{"formula": "TaNb2WC4", "sg": "Pmm2", "xc": "PBEsol", "longest C–neighbour distance in the first coordination sphere [Å]": 2.267}
{"formula": "SiC3", "sg": "Pmm2", "case": "at 4 GPa", "xc": "PBE+D3(BJ)", "longest C–neighbour distance in the first coordination sphere [Å]": 1.664, "dilatation ΔV/V [%]": -7.954}
{"formula": "Ge2SiC", "sg": "Pmm2", "xc": "PBEsol", "longest C–neighbour distance in the first coordination sphere [Å]": 2.049}
{"formula": "TaNb3C2N2", "sg": "Pmm2", "case": "-1.5% biaxial strain in the (100) plane", "xc": "PBE", "longest C–neighbour distance in the first coordination sphere [Å]": 2.218, "lattice strain perpendicular to the (100) planes [%]": 1.013}